Computed values

Compound, System, Method, Remark, Result
"1H-MoS₂ monolayer (free-standing) with two nearest-possible S vacancies on opposite faces, plus one F atom", -, HSE06-D3(BJ) on r2SCAN+rVV10 geometries, "r2SCAN+rVV10 missed the one such barrier measured; bonds of the sheet break open; only between two bound sites, not for getting free; leaving the opening costs more; partly strain, at r2SCAN+rVV10's lattice constant", barrier to pass through the sheet from where it lands 1.64 eV
α-cristobalite SiO₂(101) with 4.9 single Si-OH groups per nm², "reaction O-VO(OiPr)2* + H → O-VO(OiPr)(OCMe2)* + H2 (hydrogen abstraction by a radical; following O-H* + VO(OiPr)3 → O-VO(OiPr)2* + iPrOH; the grafted V is bonded to one O of the surface), surface cell area 1.63 nm²", r2SCAN+rVV10, not checked against measurements, "activation barrier (from the adsorbed state) 0.01 eV; transition-state energy (relative to the separated reactants) -0.04 eV; reverse barrier (from the adsorbed products) 1.21 eV; overall barrier (largest rise from any state to a later one, desorption included) 0.06 eV"
"HfO₂ in the tetragonal P42/nmc structure with Be replacing 3.12% of the cations, charge-balanced by vacancies on 1.56% of the O sites", "in-plane lattice fixed to the polar phase's (111) plane at +2% biaxial strain, most stable orientation of this phase, one Hf₃₁BeO₆₃ special quasirandom structure", r2SCAN+rVV10, "this method missed its lab check; the tetragonal cell is distorted, and is tetragonal only on average", energy relative to the polar Pca21 film 9.0 meV per formula unit
gaseous Pt(OH)(acac)⁻, "doublet, anion of: (acetylacetonato)(hydroxo)platinum", ωB97X-D3(BJ), -, shortest Pt-O distance (center to ligand) 1.990 Å; longest Pt-O distance (center to ligand) 2.298 Å; smallest O-Pt-O angle 85 degrees; largest O-Pt-O angle 169 degrees
the reaction Rh(CH2CHCH2)(CO)2* → Rh(CH2CHCH2)(CO)* + CO* on Si-terminated MnP-type RhSi(011) (axes b < a < c) precovered with 7.6 CH3 per nm², 1.58 nm² cell, harmonic transition-state theory on rev-vdW-DF2, "this method missed its lab check on clean surfaces' barriers; the barrier may be far too high, as the path may not begin at the reactant's lowest pose; the layer rearranges into a higher form than its reference, and a lower one may exist; the search may have missed a lower arrangement of the layer; may be too fast, as any rise to the separated fragments isn't counted", "log10 of the reaction probability per collision from the gas (300 °C, if the layer doesn't block it) -8.4"
a single W adatom on Al(111) with Zn in a quarter of its top layer, -, r2SCAN+rVV10, "a lower site may have been missed; the adatom is metastable, as it's lower once it enters or rearranges the surface; the adatom is partly embedded, or the surface buckles under it; functionals disagree on its spin; the added element's arrangement is assumed", energy change on exchange with a surface atom -3.722 eV
first-order saddle point on the gas-phase ligand-exchange pathway from GeH₄ + TiCl₄ to GeH₃Cl + TiHCl₃, singlet PES, ωB97X-D3(BJ), -, Ti-H distance (forming bond) 1.73 Å; Ti-H Mayer bond order (forming bond) 0.59
hexagonal 2H-MoTe₂ (P63/mmc) with Te sites 2.08% occupied by Si (5.4×10²⁰ dopants/cm³), "layered crystal in bulk form, neutral dopant superlattice, r2SCAN+rVV10 cell parameters of the undoped host, SOC excluded", r2SCAN on r2SCAN+rVV10 geometries, not checked against measurements, shift of the valence band edge on doping (aligned at the host's cores) -0.018 eV; spectral weight kept by the valence band edge 95 %; share of the valence band edge on Si 0.1 %; shift of the conduction band edge on doping (aligned at the host's cores) 0.002 eV; spectral weight kept by the conduction band edge 92 %; share of the conduction band edge on Si 0.2 %
pristine GaAs(110), "C atom (bonded to 3 H and C) of intact adsorbed Pt(MeCp)Me3, 0.74 nm⁻² coverage", r2SCAN ΔSCF on r2SCAN+rVV10 geometries, "not checked against measurements; partly dissociated, with a bond stretched by over 18%", core-level C 1s binding-energy shift (relative to C bonded to 3 H and C in gaseous Pt(MeCp)Me3) -0.87 eV; initial-state part of the C 1s shift (relative to C bonded to 3 H and C in gaseous Pt(MeCp)Me3) 0.59 eV; final-state (screening) part of the C 1s shift (relative to C bonded to 3 H and C in gaseous Pt(MeCp)Me3) -1.46 eV
CH₃C(CH₂)OH/Pt(111), -, optB88-vdW//rev-vdW-DF2, the same calculation in rev-vdW-DF2 missed its lab check, "adsorption energy (negative if bound) -1.51 eV; formation energy (against CH4(g), H2O(g) and H2(g)) 1.80 eV"
GaN (gallium mononitride), "Au(Ga), q = -2, n_def = 1 × 10²⁰ cm⁻³, no scattering by free carriers", PBEsol (partly with r2SCAN force constants) + T-matrix and Boltzmann transport, "the same calculation in r2SCAN missed its lab check on dopants that give free carriers; the defect's scattering is probably a little low; from a small supercell, whose images affect the defect strongly; rough, as an atom is too loosely held to be harmonic", lattice thermal conductivity at 300 K (perpendicular to c) 65.7 W/(m K); lattice thermal conductivity at 300 K (along c) 66.4 W/(m K)
amorphous ternary oxide containing gallium and zinc in a mole ratio of 1 to 1, "O atom (bonded to 3 Ga and 1 Zn; 3.01 Å from the defect) at interstitial H (charge +1; as a hydroxyl; nearest metals Ga at 2.4 Å, Zn at 2.7 Å, Ga at 2.8 Å, Zn at 2.8 Å and Ga at 3.4 Å)", r2SCAN, such values missed their lab check; a learned potential made the glass, quadrupole coupling C_Q of ¹⁷O -3.69 MHz; field-gradient asymmetry η 0.66